Calculated properties

Formula  Space group  System  Functional  Result
Ir5Rh4Co  P4/mmm  (110) surface, 7.6 Å film  DFT-PBEsol  average distance from each atom to its closest neighbor 2.575 Å; z_max − z_min of the slab's atomic positions 5.614 Å; minimum distance between any two atoms 2.470 Å
Pd2Si(100) surface  P4/nmm  d_slab = 7.4 Å  DFT-r2SCAN  average distance from each atom to its closest neighbor 2.363 Å; z_max − z_min of the slab's atomic positions 5.899 Å; minimum distance between any two atoms 2.324 Å
SnRbCl3(100) surface  P2_1/m  d_slab = 22.0 Å  DFT-HSE06  average distance from each atom to its closest neighbor 2.675 Å; z_max − z_min of the slab's atomic positions 20.77 Å; minimum distance between any two atoms 2.473 Å
La5IrGa2  Pbam  (100) surface, 19.8 Å film  DFT-r2SCAN  average distance from each atom to its closest neighbor 2.971 Å; z_max − z_min of the slab's atomic positions 19.08 Å; minimum distance between any two atoms 2.663 Å
SrAs  P-6m2  (11-20) surface, 14.4 Å film  DFT-r2SCAN  average distance from each atom to its closest neighbor 2.805 Å; z_max − z_min of the slab's atomic positions 11.97 Å; minimum distance between any two atoms 2.499 Å
ordered In0.2Al0.8As0.4Sb0.6(010) surface  Cm  d_slab = 4.3 Å  DFT-HSE06  average distance from each atom to its closest neighbor 2.509 Å; z_max − z_min of the slab's atomic positions 3.173 Å; minimum distance between any two atoms 2.391 Å
Ba3NF3(010) surface  P2_1/m  d_slab = 10.0 Å  DFT-r2SCAN  average distance from each atom to its closest neighbor 2.591 Å; z_max − z_min of the slab's atomic positions 8.490 Å; minimum distance between any two atoms 2.488 Å
MgTe  P42/mnm  (100) surface, 7.8 Å film  DFT-HSE06  average distance from each atom to its closest neighbor 2.760 Å; z_max − z_min of the slab's atomic positions 3.721 Å; minimum distance between any two atoms 2.760 Å
VZnLa2O6(11-20) surface  R-3  d_slab = 11.1 Å  DFT-HSE06  average distance from each atom to its closest neighbor 1.991 Å; z_max − z_min of the slab's atomic positions 10.36 Å; minimum distance between any two atoms 1.761 Å
AlGa2Ru3(100) surface  Cmmm  d_slab = 8.4 Å  DFT-r2SCAN  average distance from each atom to its closest neighbor 2.566 Å; z_max − z_min of the slab's atomic positions 6.482 Å; minimum distance between any two atoms 2.551 Å
MgSc2Zn  P4/mmm  (110) surface, 9.4 Å film  DFT-r2SCAN  average distance from each atom to its closest neighbor 2.902 Å; z_max − z_min of the slab's atomic positions 7.105 Å; minimum distance between any two atoms 2.834 Å
Ir2Co3Ag  P3m1  (11-20) surface, 8.0 Å film  DFT-PBEsol  average distance from each atom to its closest neighbor 2.442 Å; z_max − z_min of the slab's atomic positions 7.204 Å; minimum distance between any two atoms 2.302 Å
PdNbSi(10-10) surface  P-62m  d_slab = 14.8 Å  DFT-r2SCAN  average distance from each atom to its closest neighbor 2.490 Å; z_max − z_min of the slab's atomic positions 13.60 Å; minimum distance between any two atoms 2.344 Å
OsCs2O2Cl4(100) surface  I4/mmm  d_slab = 10.8 Å  DFT-HSE06  average distance from each atom to its closest neighbor 2.409 Å; z_max − z_min of the slab's atomic positions 10.48 Å; minimum distance between any two atoms 1.720 Å
PtRu3GeSi3(110) surface  P4mm  d_slab = 8.5 Å  DFT-r2SCAN  average distance from each atom to its closest neighbor 2.453 Å; z_max − z_min of the slab's atomic positions 7.083 Å; minimum distance between any two atoms 2.334 Å
Au4VHf(101) surface  P4/mmm  d_slab = 12.8 Å  DFT-r2SCAN  average distance from each atom to its closest neighbor 2.785 Å; z_max − z_min of the slab's atomic positions 11.88 Å; minimum distance between any two atoms 2.696 Å
AlZnY4  -  (101)-oriented film, ~10 Å thick, outermost Y replaced by Sc  DFT-PBEsol  average distance from each atom to its closest neighbor 2.967 Å; vertical height h between the lowest and highest atoms 8.615 Å; distance from a substituted site to the nearest host atom in the film 2.810 Å
wolframite-type GaTaO4  P2/c  (001) surface, 12.4 Å film  DFT-HSE06  average distance from each atom to its closest neighbor 1.901 Å; z_max − z_min of the slab's atomic positions 11.55 Å; minimum distance between any two atoms 1.821 Å
LaHfRh2  P4/mmm  (110) surface, 6.9 Å film  DFT-r2SCAN  average distance from each atom to its closest neighbor 2.786 Å; z_max − z_min of the slab's atomic positions 5.519 Å; minimum distance between any two atoms 2.649 Å
Ga2Al3O8  C2/m  (100) surface, 4.5 Å film  DFT-r2SCAN  average distance from each atom to its closest neighbor 1.806 Å; z_max − z_min of the slab's atomic positions 2.839 Å; minimum distance between any two atoms 1.770 Å
Cu6PdPt5(001) surface  P2/m  d_slab = 6.5 Å  DFT-r2SCAN  average distance from each atom to its closest neighbor 2.616 Å; z_max − z_min of the slab's atomic positions 4.347 Å; minimum distance between any two atoms 2.601 Å
Cu2Ag3Au2(100) surface  Cmmm  d_slab = 10.2 Å  DFT-r2SCAN  average distance from each atom to its closest neighbor 2.621 Å; z_max − z_min of the slab's atomic positions 8.297 Å; minimum distance between any two atoms 2.423 Å
YCuP  P-6m2  (11-20) surface, 5.8 Å film  DFT-r2SCAN  average distance from each atom to its closest neighbor 2.473 Å; z_max − z_min of the slab's atomic positions 3.950 Å; minimum distance between any two atoms 2.258 Å
TaNi3  R-3m  (0001) surface, 19.2 Å film  DFT-r2SCAN  average distance from each atom to its closest neighbor 2.511 Å; z_max − z_min of the slab's atomic positions 17.05 Å; minimum distance between any two atoms 2.476 Å
SrZrPdTe3  P21/m  (010) surface, 4.1 Å film  DFT-r2SCAN  average distance from each atom to its closest neighbor 2.769 Å; z_max − z_min of the slab's atomic positions 3.958 Å; minimum distance between any two atoms 2.657 Å
Ag4Cu  Pmmm  (110) surface, 9.1 Å film  DFT-r2SCAN  average distance from each atom to its closest neighbor 2.744 Å; z_max − z_min of the slab's atomic positions 7.045 Å; minimum distance between any two atoms 2.591 Å
GaAuSr4(110) surface  P4/mmm  d_slab = 8.2 Å  DFT-r2SCAN  average distance from each atom to its closest neighbor 3.275 Å; z_max − z_min of the slab's atomic positions 5.592 Å; minimum distance between any two atoms 3.150 Å
TaRh2Al  I4/mmm  (100) surface, 8.1 Å film  DFT-r2SCAN  average distance from each atom to its closest neighbor 2.646 Å; z_max − z_min of the slab's atomic positions 6.330 Å; minimum distance between any two atoms 2.595 Å
Au4PdSc(010) surface  C2/m  d_slab = 8.6 Å  DFT-r2SCAN  average distance from each atom to its closest neighbor 2.821 Å; z_max − z_min of the slab's atomic positions 7.206 Å; minimum distance between any two atoms 2.814 Å
NiPt8(100) surface  I4/mmm  d_slab = 8.2 Å  DFT-PBEsol  average distance from each atom to its closest neighbor 2.646 Å; z_max − z_min of the slab's atomic positions 6.675 Å; minimum distance between any two atoms 2.601 Å
Pd8CuGe2  Immm  (001) surface, 11.5 Å film  DFT-r2SCAN  average distance from each atom to its closest neighbor 2.545 Å; z_max − z_min of the slab's atomic positions 9.844 Å; minimum distance between any two atoms 2.471 Å
TlF3(010) surface  Pnma  d_slab = 3.5 Å  DFT-HSE06  average distance from each atom to its closest neighbor 2.160 Å; z_max − z_min of the slab's atomic positions 2.652 Å; minimum distance between any two atoms 2.146 Å